We ran r²SCAN+rVV10 on KLaGeS$_4$ (P2$_1$, No. 4) and found that its mass per unit volume is 3.43 g/cm^3, its energy relative to competing phases is -27 meV/atom and its cohesive energy is 4.60 eV per atom.
We ran r²SCANh on BPS$_3$ (R3, No. 146) and found that its total magnetic moment per atom is 0.00 μB/atom.
We ran r²SCANh on barium oxide (BaO) (P4/nmm, No. 129) and found that its theoretical smallest direct band-gap energy E$_g$,dir is 4.95 eV and its mass per unit volume is 6.25 g/cm^3. As measured, BaO (Fm-3m) has a density of 5.992 g/cm³. As measured, BaO (NaCl type, Fm-3m) has a smallest direct gap of 3.98 eV (single crystal, 2 K, direct gap at X point).
When BaLa$_2$PtO$_5$ (P4/mbm, No. 127) is calculated with DFT (r2SCAN), the formation energy per atom is -2.90 eV per atom.
We ran r²SCAN+rVV10 on Ag2WO4 (Pbam) and found that its mass per unit volume is 8.56 g/cm^3, its energy relative to competing phases is 114 meV/atom and its cohesive energy is 5.05 eV per atom. Measurements on Ag2WO4 (high-temperature, Pnn2) find a density of 7.88 g/cm³.
When PtAu2Zn2 (I4/mmm) (no spin) is calculated with DFT (r2SCAN), the atomic volume is 15.4 A^3/atom.
When K4SiSe4 (P-421c) is calculated with DFT (r2SCAN), the mass per unit volume is 2.81 g/cm^3 and the cohesive energy is 3.23 eV per atom.
We ran DFT (r2SCAN) on Ta$_3$GeC (Cmcm, No. 63) and found that its total magnetic moment per atom is 0.00 μB/atom.
When Th$_3$PaSb$_5$ (P6$_3$/mcm, No. 193) is calculated with r²SCAN+rVV10, the atomic volume is 28.0 A^3/atom.
We ran DFT (r2SCAN) on OsPdPt$_7$Pb (I4/mmm, No. 139) and found that its theoretical band gap is 0.00 eV.
When ZnBe$_4$O$_5$ (I-4, No. 82) is calculated with hybrid DFT (HSE06), the theoretical smallest direct band-gap energy E$_g$,dir is 6.89 eV.
We ran DFT (r2SCAN) on Re$_4$Os$_5$Pd (Amm2, No. 38) and found that its total magnetic moment per atom is 0.00 μB/atom.